Calculated properties

DFT (r2SCAN) predicts that the Sn(Ga) defect in monoclinic La2Ni3Ga2 (P21/m, #11) (1 in 8) has a ΔE_sub of 0.19 eV. r2SCAN-L gives Re substituting for Ni in B2 NiAl (Pm-3m) (1 in 16) (remark: doubtful: it includes the strain energy of another functional's geometry) a ΔE_sub of 1.22 eV. DFT (r2SCAN) gives the Sc(Ti) defect in gamma-CuTi-type TiAg (1 in 16) a ΔE_sub of 0.10 eV. SevenNet-0 (machine-learned potential) gives Pt substituting for Mn (11-fold site) in Mn2Ge (P63/mmc) (1 in 24) a ΔE_sub of -0.40 eV. DFT (r2SCAN) predicts that the Al(Si) defect (next to 4 Si) in orthorhombic GeSi2 (Pmna, #53) (1 in 16) has a ΔE_sub of 0.77 eV. DFT (PBEsol) gives Te substituting for Mg in karrooite (MgTi2O5) (Cmcm) (1 in 6) (remark: doubtful) a ΔE_sub of 7.28 eV. DFT (PBEsol) predicts that the In(Au) defect in orthorhombic Sr5Au2Ag (Fmmm, #69) (1 in 8) has a ΔE_sub of 1.04 eV. DFT (r2SCAN) gives the Cu(Fe) defect (8-fold site) in xifengite (Fe5Si3) (1 in 20) a ΔE_sub of 0.83 eV. r2SCAN+SOC predicts that the I(Te) defect (site 1 of 2) in monoclinic Y4SnPTe2 (P2/m, #10) (1 in 8) (remark: doubtful: it includes the strain energy of another functional's geometry) has a ΔE_sub of 0.75 eV. DFT (r2SCAN) predicts that Zn substituting for Ga in VFe6Ga (P4/mmm) (1 in 4) (remark: doubtful) has a ΔE_sub of 0.44 eV. DFT (r2SCAN) gives Zn substituting for Al in LaYPd4Al2 (P-6m2) (1 in 8) a ΔE_sub of 0.59 eV. r2SCAN+rVV10 gives the Ir(Rh) defect in orthorhombic CuRhSiS4 (Imma, #74) (1 in 4) a ΔE_sub of 0.30 eV. DFT (PBEsol) predicts that the Br(O) defect (next to 4 Ta) in trigonal Mg3Ta6O11 (P-3m1, #164) (1 in 22) has a ΔE_sub of 7.09 eV. MACE-MPA-0 (machine-learned potential) predicts that Nb substituting for Cr in CrN2 (P63/mmc) (1 in 18) has a ΔE_sub of -0.39 eV. DFT (r2SCAN) gives the N(Sb) defect in InSb (indium(III) antimonide) (1 in 16) a ΔE_sub of 1.65 eV. PET-OMat-S (machine-learned potential) gives Sn substituting for Nb in Ba3SrNb2O9 (P-3m1) (1 in 4) a ΔE_sub of 5.32 eV. DFT (PBEsol) gives the Pd(Ru) defect in Heusler NbRu2Al (1 in 16) a ΔE_sub of 0.84 eV. vdW-DF-cx gives Ti substituting for Nb in TaNbW2 (F-43m) (1 in 8) (remark: doubtful: it includes the strain energy of another functional's geometry) a ΔE_sub of 0.10 eV. vdW-DF2 gives the I(Te) defect (site 2 of 4) in trigonal HfTiSe2Te2 (P3m1, #156) (1 in 12) (remark: doubtful: it includes the strain energy of another functional's geometry) a ΔE_sub of -1.00 eV. DFT (LDA) predicts that the Pb(In) defect in triclinic Hf5In2 (P-1, #2) (1 in 8) (remark: doubtful: it includes the strain energy of another functional's geometry) has a ΔE_sub of 0.35 eV. rVV10 predicts that In substituting for Ge (next to 2 Ir and 2 Ni) in La2Ni3IrGe4 (Cmm2) (1 in 12) (remark: doubtful: it includes the strain energy of another functional's geometry) has a ΔE_sub of 0.70 eV. hybrid DFT (HSE06) gives As substituting for Be in BeO (P42/mnm) (1 in 16) a ΔE_sub of 9.72 eV. PET-MAD-S 1.6 (machine-learned potential) predicts that the Sb(Mo) defect (site 1 of 3) in rhombohedral WMo5N6 (R32, #155) (1 in 20) has a ΔE_sub of 3.47 eV. hybrid DFT (HSE06) predicts that the Cl(Br) defect in a sheet of Sr2SeBr2 (1 in 14) has a ΔE_sub of -0.41 eV.